Computed values

formula  space group  case  method  remark  result
the aqueous cleavage of the Si-O bond of Si(OSiH3)F2-OSiH3 (a cluster model of SiO2) by OH⁻  -  no further explicit waters, etchant at 1 mol/L, associative path  DLPNO-CCSD(T)/CBS//B3LYP-D4 plus ωB97M-V/SMD solvation  this method missed its lab check; with so few waters the separated reactants lie too high, so the etchant seems too reactive  Gibbs energy of the reactant complex relative to the separated reactants (25 °C) 20.1 kJ/mol; Gibbs energy of the first transition state relative to the separated reactants (Si-O forms, 25 °C) 42.8 kJ/mol; Gibbs energy of the intermediate relative to the separated reactants (adduct, 25 °C) -101.5 kJ/mol; Gibbs energy of the second transition state relative to the separated reactants (Si-O breaks and H transfer, 25 °C) -31.6 kJ/mol; Gibbs energy of the product complex relative to the separated reactants (25 °C) -68.6 kJ/mol
TiN(111) with 1 ML O in the next-layer N positions and H on one third of the O  -  band of the symmetric Ti-O stretch of OH bonded to three Ti (mixed with the Ti-O stretch of O bonded to three Ti; the higher in wavenumber of 2 such; 3 modes per cell), computational cell 0.9 nm² in area  GGA-PBEsol  such values missed their lab check in r2SCAN+rVV10; an idealized termination  harmonic wavenumber (intensity-weighted mean) 484 cm-1
V_S near the a-Al₂O₃/1L-MoS₂ interface  -  d = 1.5 Å from interface 1 into ML MoS₂  HSE06+D3(BJ)  one site in one model; this method missed its lab check  transition level above valence band of monolayer MoS2 (+1/0) 0.11 eV
zinc blende Al₀.₆₇Sc₀.₃₃N co-doped with 4.17% Zn and 4.17% Hf on the cation sites  -  no applied stress, one SQS realization with cell contents Al₂₈Sc₁₆Hf₂Zn₂N₄₈  HSE06 on r²SCAN+rVV10 geometries  not checked against measurements  energy relative to the wurtzite phase 119.4 meV per formula unit
isolated H adatom on an unsupported WSi₂N₄ monolayer  -  -  rev-vdW-DF2  -  most stable charge with Fermi level in mid gap -1 e
a-InGaZnO (In:Ga:Zn = 1:1:4)  -  Ga atom (bonded to 4 O at 1.85 to 1.90 Å), melt-quench model no. 5, without defects  HSE06 on r²SCAN geometries  such values missed their lab check; a learned potential made the glass; the sign means little, as η is near 1  quadrupole coupling C_Q of ⁷¹Ga -10.9 MHz
reaction SiH3CH3* → CH3* + SiH3* on Si-terminated TaSi2(10-12) precovered with 7.9 CH3 per nm²  -  slab area 1.53 × 10⁻¹⁴ cm² per cell  r²SCAN+rVV10//rev-vdW-DF2  the same calculation in rev-vdW-DF2 missed its lab check on clean surfaces' barriers; the layer has a lower arrangement that the search missed; the barrier may be too high, as the path starts above the reactants' lowest state; the surface itself rearranges; counts from the reactant's rearranged layer; the top may be too high, as its layer is in a higher form than the reactant's; the clean surface's value is doubtful; further bonds break past the saddle  energy of the transition state less that on the clean surface, both relative to the gas 1.94 eV
aluminum arsenide  F-43m, cubic  Al PKA, 144-atom simulation box at 0 K, individual trajectory at recoil energy 9.95 eV, 4 bonded As neighbours, impulse along [0.34 0.92 -1] at 49° to the direction towards one of them, Al atom 3.9 Å forward along the recoil axis and 1.0 Å off it  r²SCAN molecular dynamics  -  distance of the struck atom from its site (at 407.08 fs) 4.81 Å; distance of the struck atom from its site (at 606.74 fs) 5.07 Å
t-Hf₀.₂₅Zr₀.₇₅O₂:Sc (P42/nmc) with 12.5% Sc on the cation sublattice and 3.12% charge-compensating V_O on the O sublattice  -  no applied stress, one SQS realization with cell contents Zr₂₁Hf₇Sc₄O₆₂  GGA-PBEsol  not checked against measurements  mean optical permittivity 5.41
romarchite (tin monoxide)  -  point defect V_{O}, net magnetization 1 μB (q = +1), 0 μB (q = 0)  DD-r²SCAN  one charge is never the lowest (negative U); such values missed their lab check  relaxation energy (charge +1, from the geometry of charge 0) 0.44 eV; Huang Rhys factor (charge +1, from the geometry of charge 0) 21; effective phonon energy (charge +1, along the +1/0 configuration coordinate) 16 meV; relaxation energy (charge 0, from the geometry of charge +1) 0.49 eV; Huang Rhys factor (charge 0, from the geometry of charge +1) 22; effective phonon energy (charge 0, along the +1/0 configuration coordinate) 17 meV
reaction of H₃PO₄ and H₃O⁺ with Si(OH)₂-O in the Si(OH)₂O(SiH₂O)₃ ring (cluster model of SiO₂) in aqueous solution, breaking the Si-O bond  -  associative mechanism, 3 additional explicit waters, preformed etchant complex at 1 mol/L  ωB97M-V/C-PCM//B3LYP-D4  this method missed its lab check; in ωB97M-V/SMD it lies below a neighboring minimum, so is no barrier from that side  Gibbs energy of the second transition state relative to the separated reactants (H transfer, 25 °C) 75.7 kJ/mol
a-La₂Si₂O₇  -  reaction Si-O + NH3 → Si-NH2 + H-O of one molecule with one Si-O bond, for one 1.63 Å Si–O bond chosen for a low-energy transition state, attacked Si bonded to 4 O, leaving O bonded to 1 Si and 2 La at 100° and 130° to that bond  r²SCAN on r²SCAN+rVV10 geometries  barely checked against measurements; a learned potential made the glass; other bonds change too; probably about 0.2 eV too low, to judge by coupled cluster on molecules; the search is unsure in glasses with a metal; the highest of 3 saddles; includes the molecule's move from another atom, where it may react more easily  activation barrier (from the molecule's lowest state beside the bond) 0.94 eV
CdS  F-43m  in tension along [111], other stresses relaxed  r2SCAN meta-GGA  not checked against measurements  engineering tensile strain at the peak stress 16.7 %
elementary step Mo(HBr)(NH)Br₃* → Mo(NH)Br₃* + HBr* on the Mo/N termination of β-Mo₂N(001)  -  -  r²SCAN+rVV10//rev-vdW-DF2  this method puts whole depositions too far uphill; the program warned about an electronic state  reaction energy (each species adsorbed separately) -0.09 eV
CdSe:In (wurtzite, P6₃mc) with In replacing 2.78% of the Cd atoms (4.9×10²⁰ cm⁻³)  -  non-SOC calculation, ordered array of charge-neutral dopants, undoped r2SCAN+rVV10 cell parameters  r2SCAN meta-GGA  the same calculation in HSE06 missed its lab check  calculated change in the band gap on doping (between the host-like band edges) -0.069 eV
saddle point for S migration into the Al/Ru-terminated (110) surface of RuAl  -  1.3 S atoms per nm², between the lowest-energy site up to 2.15 Å below the surface and the lowest-energy site 2.15–4.3 Å below it  rev-vdW-DF2  the saddle leads to a state with a displaced host atom  vibrational frequency of S in the fixed host (lower of two modes across the path) 397 cm⁻¹; vibrational frequency of S in the fixed host (higher of two modes across the path) 451 cm⁻¹
amorphous In-Zn oxide (In:Zn = 5:1)  -  O atom (neighbours In at 2.13 Å (which has 5 O), In at 2.16 Å (5 O), In at 2.28 Å (6 O), In at 2.38 Å (5 O); 2.61 Å from the defect) at interstitial H (charge -1; as H on metal; nearest metals In at 1.9 Å, In at 1.9 Å, In at 2.3 Å, In at 3.0 Å and Zn at 3.6 Å)  r²SCAN ΔSCF  not checked against measurements; a learned potential made the glass; usually not the lowest form at this charge; without the cell's charged background, about 0.2 eV higher per unit of positive charge  core-level O 1s binding-energy shift (relative to its element's mean in the defect-free film) -0.42 eV
4H-silicon carbide  -  F_{C}–C_{Si}, 4H polytype, charge +2, spin 1/2, on the hexagonal site of Si and the quasi-cubic site of C, about Cs symmetry, nucleus: C with 1 C at 1.57 Å and 3 Si at 1.92 to 1.97 Å, 1.57 Å from the atom with the most spin  DD-PBE0 on HSE06 geometries  -  isotropic ¹³C hyperfine coupling a -20.9 MHz; axial ¹³C hyperfine coupling b (A∥ = a + 2b) -0.90 MHz; net spin on the atom (in its Voronoi cell) 0.007 electrons
elementary step HCOOH* ⟶ COOH* + H* on a Ru(0001) surface precovered with trimethylenemethane, C(CH2)3, at 2.9 nm⁻²  -  1.02 nm² cell, tmm: trimethylenemethane  harmonic transition-state theory on RPBE//rev-vdW-DF2  the barrier may be far too high, as the top wasn't joined to the reactant; no saddle, as the path falls straight to the products  log10 of the backward rate constant in s⁻¹ (300 °C, per site at unit coverages) 4.4
Si-N bond-breaking reaction in wet etching of silicon nitride by aqueous F⁻ (cluster model Si(NH₂)₂(OH)-NHSiH₃)  -  6 additional explicit H₂O, etchant at 1 mol L⁻¹, associative reaction path  r²SCAN-D4/SMD//B3LYP-D4  this method missed its lab check; ωB97M-V's Si-N barriers are far below those from measured etch rates  Gibbs energy barrier at 25 °C (largest rise from the reactants or any minimum reached first) 43.3 kJ/mol; log10 of the Eyring rate per bond in s⁻¹ (25 °C, 1 mol/L of etchant) 5.2
α-alumina  R-3c, rhombohedral  Si_{Al}–Ge_{Al}, charge -1, spin 1/2, about C3 symmetry, nucleus: Al with 6 O at 1.84 to 2.01 Å, 4.47 Å from the atom with the most spin, mean of 3 alike  HSE06 hybrid DFT  this charge is never the stable one  quadrupole coupling eQVzz/h of ²⁷Al 2.51 MHz; field-gradient asymmetry η 0.29; net spin on the atom (in its Voronoi cell) 0.002 electrons; net s spin on the atom (in its PAW sphere) 0.001 electrons; net p spin on the atom (in its PAW sphere) 0.001 electrons
second transition state in the aqueous cleavage of the Si-Si bond of SiH2(NH2)-SiH3 (a cluster model of silicon-rich nitride) by OH⁻  -  3 further explicit waters, etchant at 1 mol/L, associative path; at this point: Si-Si breaks  B3LYP-D4/C-PCM  -  Si-Si distance (bond to the leaving group) 3.189 Å; magnitude of the imaginary frequency 74 cm-1
Ti₂AlC  P6₃/mmc, hexagonal  vacancy-assisted lanthanum migration, substituting for Al, as a complex with a vacant Al site  RPBE on r²SCAN geometries  the same calculation in r2SCAN missed its lab check  activation energy of diffusion at a fixed vacancy concentration 0.33 eV
HfO₂(001) (monoclinic, clean surface)  -  F atom (bonded to Hf of the surface) of reacted F2 (split into 2 × F (on Hf)), adsorbed at a surface density of 0.95 × 10¹⁴ per cm²  PBEsol ΔSCF on r²SCAN+rVV10 geometries  its lab check passed, but had no case like this; the surface is metastable, as it has a lower form; other products may be lower  core-level F 1s binding energy (from the vacuum level of the adsorbate-free surface, calibrated to one measured line) 689.92 eV
HfO₂/SiO₂ on strained Si₀.₅Ge₀.₅(001) with the in-plane lattice constant of Si  -  Si atom (bonded to 1 O at 1.65 Å, 2 Ge at 2.39 to 2.42 Å and 1 Si at 2.48 Å; 1.3 Å from the defect's centre; 0.4 Å into the Si0.5Ge0.5 from the Si0.5Ge0.5/SiO2 interface at the channel's upper face) at an O vacancy (charge 0; 0.1 Å into the amorphous SiO2 from the Si0.5Ge0.5/SiO2 interface at the channel's upper face) in a stack  HSE06 ΔSCF  atoms' shifts narrowly missed their lab check; one small model of the interface; the alloy is an ordered stand-in; the frozen core made Si's shifts 12% too large in test molecules  core-level Si 2p binding-energy shift (relative to the mean line inside the Si0.5Ge0.5 without the defect) 1.11 eV
O vacancy near the interface of HfO2/SiO2 on Si(001) (model 2)  -  2.6 Å into amorphous SiO₂ from interface 1, the upper Si(001) face against SiO₂  r2SCAN meta-GGA  one site in one model; one charge is only metastable; the same calculation in HSE06 missed its lab check  transition level above valence band of Si (+2/+1) -0.91 eV; transition level above valence band of Si (+2/0) -1.20 eV; transition level above valence band of Si (+1/0) -1.49 eV
the aqueous oxidation of the Ga-P bond of Ga(OH)2(H2O)-PH2 (a cluster model of GaP) by H2O2  -  6 further explicit waters, etchant at 1 mol/L, multistep oxidation  ωB97M-V/SMD//B3LYP-D4  this method missed its lab check; probably too high, as this functional overestimates saddles with a long O-O bond; the metal has fewer neighbors than in many solids, so may react far more easily than its film; the metal may hold too few waters; ωB97M-V's barriers on metals are below measured ones  Gibbs energy barrier at 25 °C (largest rise from the reactants or any minimum reached first) 99.3 kJ/mol; log10 of the Eyring rate per bond in s⁻¹ (25 °C, 1 mol/L of etchant) -4.6
antipolar Pbca phase of Hf₀.₅Zr₀.₅O₂ with uncompensated oxygen vacancies at 3.12% of the oxygen sites  -  coherent with the (111) plane of the polar phase at 0% biaxial strain, in its own most stable orientation, one SQS supercell (Hf₁₆Zr₁₆O₆₂)  DFT-LDA  not checked against measurements  energy relative to the polar Pca21 film -17.8 meV per formula unit
(CH₃)₃CNH₂ on Cl/Rh(111) at an Cl precoverage of 6.0 atoms/nm²  -  slab area 1.01 × 10⁻¹⁴ cm² per cell  rev-vdW-DF2  -  net Bader charge on the adsorbate 0.21 e; work function change on adsorption -0.72 eV; highest harmonic wavenumber of the adsorbate 3321 cm-1
lone Nb ad-atom on Ni(100)  -  -  RPBE  the same calculation in r2SCAN+rVV10 missed its lab check on barriers  hopping diffusion barrier in the easiest direction 0.924 eV; barrier for exchange with a surface atom 0.851 eV
C  Fd-3m  Ag on C's site, charge -2, spin 1/2, about Cs symmetry, nucleus: C with 4 C at 1.49 to 1.56 Å, 1.49 Å from the atom with the most spin, mean of 3 alike  HSE06 hybrid DFT  -  principal ¹³C hyperfine value (smallest in size) -18.0 MHz; principal ¹³C hyperfine value (middle in size) -18.5 MHz; principal ¹³C hyperfine value (largest in size) -19.8 MHz; core-polarization part of the isotropic ¹³C hyperfine coupling 2.25 MHz
the gas-phase ligand exchange IrCl(CO)3 + Al(C2H5)3 → Ir(C2H5)(CO)3 + Al(C2H5)2Cl  -  -  PBE0-D3(BJ)//ωB97X-D3(BJ)  not checked against measurements  reaction enthalpy at 298 K -61.4 kJ/mol